Computed values

Crystal & Space group & Case & Theory & Remark & Result & experiment \\
\hline
ZrSSe & Pmn21 & sheet, 1 layer & PET-OMat-S+D3(BJ) (machine-learned potential) & - & cleavage energy E_cl 0.39 J m-2 & - \\
BeCdSe2 & No. 122 & point defect B_Be, 1 out of 8 & DFT (LDA) & doubtful: it includes the strain energy of another functional's geometry & substitutional energy 3.39 eV & - \\
InPd4Sb3 & No. 44 & - & DFT (PBEsol) & - & lowest zone-center optical phonon frequency (negative if imaginary) 66.83 1/cm & - \\
YAu2GaAl & No. 129 & neutral point defect V_Al, 30-atom cell, μ_i = μ_i(pure element) & PET-OMAD-S (machine-learned potential) & - & E_f 2.06 eV & - \\
ZrTi2VN4 & No. 22 & - & AM05 & - & average DOS within approximately ±0.4 eV of the Fermi level 0.540 states/eV per atom; maximum site-projected spin moment 1.077 Bohr magnetons & - \\
HfTa2Si2 & No. 127 & - & LAK & - & average DOS within approximately ±0.4 eV of the Fermi level 0.246 states/eV per atom & - \\
ordered BaSi1.25Ge0.75 & No. 146 & - & hybrid DFT (HSE06) & - & calculated VBM–CBM gap 0.42 eV & - \\
Ca2PbI6 & No. 162 & neutral point defect H_i, 27-atom host supercell & r2SCAN+D3(BJ) & - & displacement d_max of the most displaced host atom 0.193 Å & - \\
VPd5 & No. 65 & - & DFT (PBEsol) & - & lowest zone-center optical phonon frequency (negative if imaginary) 123.8 1/cm & - \\
Sc3As2S & No. 71 & (001) surface, 11.3 Å thick & r2SCAN+rVV10 & - & electron work function 4.13 eV & - \\
CoPt2Ni4 & P-1 & - & PBEsol+DMFT & - & largest persistent d-electron local moment in the paramagnet 1.282 Bohr magnetons; maximum short-time (τ = 0) d-shell moment 1.780 Bohr magnetons; quasiparticle mass enhancement 1/Z 2.424 & - \\
Sr2Pt2Al3 & No. 12 & - & rev-vdW-DF2 & doubtful: it includes the strain energy of another functional's geometry & enthalpy of formation -0.83 eV per atom & - \\
LiAuHg4In2S8 & Pm & - & AK13 & - & hole effective mass m_h* harmonically averaged over directions 3.368 m0 & - \\
ordered Fe3Si0.5Ge0.5 & No. 123 & - & SevenNet-0 (machine-learned potential) & - & V/N 11.4 Å3/atom & - \\
Y8GeP3S4 & No. 166 & neutral point defect V_S (site 1 of 2), 32-atom host supercell & DFT (r2SCAN) & - & average DOS within approximately ±0.4 eV of the Fermi level 0.285 states/eV per atom & - \\
CaNbPd6 & P4/mmm & La substituting for Ca, 1 in 4 & DFT (r2SCAN) & - & average DOS within approximately ±0.4 eV of the Fermi level 0.242 states/eV per atom & - \\
TiMoAlN & No. 164 & neutral point defect Ti_Mo, 32-atom host supercell & DFT (r2SCAN) & - & average DOS within approximately ±0.4 eV of the Fermi level 0.513 states/eV per atom & - \\
BiInSb6Te12 & No. 1 & point defect Cd_Sb (site 4 of 6), 1 out of 12 & HSE06+D3(BJ) & doubtful: it includes the strain energy of another functional's geometry & substitutional energy -0.30 eV & - \\
Ta3VW4 & No. 123 & (110) surface, 9.0 Å thick & DFT (r2SCAN) & - & calculated VBM–CBM gap 0.00 eV & - \\
Sb2CuCS2 & No. 8 & - & optPBE-vdW & - & average DOS within approximately ±0.4 eV of the Fermi level 0.388 states/eV per atom & - \\
SrAl4O7 & No. 15 & point defect Nb_Sr, 1 out of 4 & hybrid DFT (HSE06) & - & calculated largest E_g near the Fermi energy 3.285 eV; calculated E_gap (HOMO-LUMO) 2.127 eV; total magnetic moment per cell 3 Bohr magnetons; maximum site-projected spin moment 1.796 Bohr magnetons & SrAl4O7 (C2/c): optical gap 5.11 eV (powder, doped with 15% Dy3+, combustion synthesis, UV absorption) \\
ScIn6GaN8 & No. 12 & neutral point defect V_N (site 2 of 4), 32-atom host supercell & DFT (r2SCAN) & - & average outward displacement of the defect's nearest neighbors 0.005 Å; displacement d_max of the most displaced host atom 0.044 Å & - \\
Pd12Zn3Bi & No. 123 & neutral point defect Bi_Pd (site 3 of 5), 32-atom host supercell & DFT (r2SCAN) & - & average DOS within approximately ±0.4 eV of the Fermi level 0.594 states/eV per atom & - \\
FePt2 & - & (10-10)-oriented film, around 13 angstroms thick, outermost iron swapped out for manganese & hybrid DFT (HSE06) & - & electron work function 4.77 eV & - \\
Ti6Ni2N & C2/m & (100) surface, 15.1 Å film & HISS & doubtful: it includes the strain energy of another functional's geometry & γ_surf 2.58 J m-2 & - \\
Np2Pd2In & No. 127 & point defect Sn_In, 1 out of 6 & DFT (PBEsol) & not the ground state & average DOS within approximately ±0.4 eV of the Fermi level 2.897 states/eV per atom; spin polarization near the Fermi level 78.85 %; total magnetic moment per cell 46.82 Bohr magnetons; maximum site-projected spin moment 3.426 Bohr magnetons & - \\
Ba3LaO4 & No. 2 & point defect Cl_O (next to 4 Ba and 2 La), 1 out of 16 & TM & - & average DOS within approximately ±0.4 eV of the Fermi level 0.279 states/eV per atom & - \\
MgY2S3 & No. 164 & - & TM & doubtful & average DOS within approximately ±0.4 eV of the Fermi level 0.250 states/eV per atom & - \\
VRh6Ga & No. 123 & neutral point defect v_Rh (next to 2 Ga, 8 Rh and 2 V), 32-atom host supercell & r2SCAN+SOC & - & average DOS within approximately ±0.4 eV of the Fermi level 0.883 states/eV per atom & - \\
Y2ZrAs3 & I4/mmm & (110) surface, 11.3 Å film & PET-OMat-S (machine-learned potential) & - & γ_surf 0.56 J m-2 & - \\
Ta2Rh3 & Fdd2 & (010) surface, 9.8 Å film & DFT (PBEsol) & - & electron work function 4.64 eV & - \\
Au2Ag & No. 63 & (100) surface, 6.1 Å thick & hybrid DFT (HSE06) & - & electron work function 4.63 eV & - \\